Calculated properties

## Ge(111), H-capped at every top Ge atom, with Cl in place of 2.4 H per nm², surface area of 1.25 nm² per cell
r2SCAN+rVV10 results
remark: from a provisional projection
ICOHP(Cl-Ge), mean for added Cl bonded to 1 Ge: -5.95 eV
average Cl–Ge ICOBI of added Cl atoms coordinated to 1 Ge: 0.84